DFT results

Task: estimate the DFT-r2SCAN result for Pr2Mn3Cu9As7 (space group P-6).
Answer: resistivity × MFP, worst axis 205 ×10⁻¹⁶ Ω m² and transport spin polarization P_t -1 %

Q: What does r2SCAN+rVV10 give for C30H34Co2N4O8 (space group P-1, #2)?
A: The NN N–H separation is 1.01 Å, the NN H–C separation is 1.08 Å, the NN C–O separation is 1.25 Å, the NN N–C separation is 1.33 Å, the nearest-neighbour spacing d(C–C) is 1.38 Å and the NN Co–O separation is 1.99 Å.

Q: What does DFT-r2SCAN give for Ba2ZnMoN4 (space group Pmmn, #59) (remark: elastically unstable)?
A: The elastic stiffness constant C11 is 193 GPa, the elastic stiffness constant C12 is 38.1 GPa, the elastic stiffness constant C13 is 57.4 GPa, the elastic stiffness constant C22 is 150 GPa, the elastic stiffness constant C23 is 59.8 GPa and the elastic stiffness constant C33 is 173 GPa.

Q: What does r2SCAN+U shifted to the HSE06 gap give for NiH2F6 (space group C2/c)?
A: The photon energy at which the direct absorption coefficient reaches 1 μm⁻¹ is 5.06 eV, the calculated blueshift of the absorption onset from the bandgap is 0.06 eV, the photon energy at which the direct absorption coefficient reaches 10 μm⁻¹ is 7.15 eV, the direct absorption coefficient at 589 nm is 0.00 per μm and the photovoltaic efficiency limit of a 0.5 μm film from direct optical transitions is 0.0 %.

Q: What does DFT-r2SCAN give for KTlSiF6 (space group P312, #149)?
A: The electric field gradient V_zz at Si is 0.113 ×10²¹ V/m², the η_Q(Si) is 0.00, the electric field gradient V_zz at F is 12.1 ×10²¹ V/m² and the η_Q(F) is 0.12.

Task: estimate the DFT-r2SCAN result for YRh2Sb2 (space group P4/nmm).
Answer: ⟨V_Bader⟩(Y) 17.0 Å³, ⟨V_Bader⟩(Rh) 21.3 Å³ and ⟨V_Bader⟩(Sb) 22.4 Å³

Q: What does r2SCAN shifted to the HSE06 gap give for K2Os(NO)(NO2)2Cl3 (space group P21/m, #11)?
A: The RI at 589 nm (vibration direction 5° from a) is 1.78, the n (E ∥ b, λ = 589 nm) is 1.81 and the refractive index at 589 nm nearly normal to the ab plane is 2.21.

Task: estimate the r2SCAN+rVV10 result for C12H14ClN5O4 (space group P-1).
Answer: electric field gradient V_zz at Cl 33.8 ×10²¹ V/m², η_Q(Cl) 0.17, magnitude of the Cl quadrupole coupling constant 66.9 MHz and highest pure quadrupole resonance frequency of chlorine 33.6 MHz

Q: What does r2SCAN+U give for MgCrO3 (space group P-1)?
A: The calculated direct band gap is 0.71 eV.

Q: What does DFT-HSE06 give for NiAs2O4 (space group P42/mbc, #135)?
A: The calculated bandgap energy is 3.97 eV.

Task: estimate the DFT-r2SCAN result for Sc2Ga8Al (space group P4/mmm, #123).
Answer: Sc 3d orbital occupancy per atom 2.1, band center ε_3d − E_F of occupied Sc states -2.25 eV, Ga 4s orbital occupancy per atom 1.1, band center ε_4s − E_F of occupied Ga states -6.22 eV, Ga 4p orbital occupancy per atom 2.0 and band center ε_4p − E_F of occupied Ga states -3.75 eV

Task: estimate the DFT-HSE06 result for C2H6N3O4PS (space group Cc).
Answer: calculated bandgap energy 4.92 eV